PET-OMAD-S (machine-learned potential) gives B1 RbH a shear modulus (VRH average) of 9.05 GPa, a VRH Young's modulus of 22.69 GPa, a single-crystal elastic constant C11 of 30.86 GPa, a single-crystal elastic constant C12 of 7.51 GPa, a single-crystal elastic constant C44 of 7.63 GPa and a maximum phonon frequency at Γ (simulation cell) of 697.1 1/cm.

DFT-PBEsol gives BeCd3S2Se2 in R3m a lowest optical phonon frequency at Γ (imaginary shown as negative) of 28.78 1/cm.

PET-MAD-S 1.6 (machine-learned potential) gives Ir2Cu3 in No. 12 a volume of 12.9 Å3/atom.

DFT (r2SCAN) gives Bi4O7 in No. 2 (+2% equibiaxial strain in (001), other strain components zero) a mean nearest-neighbour distance of 2.129 Å, a shortest O–X distance (X in the first shell) of 2.073 Å and a distance from oxygen to the furthest atom in its first coordination sphere of 2.692 Å.